First-principles data

[r2SCAN] NaHClF (Pmn21, orthorhombic): energy of mixing from NaHF2 and NaHCl2 in the Pnnm structure = 7.317 meV/atom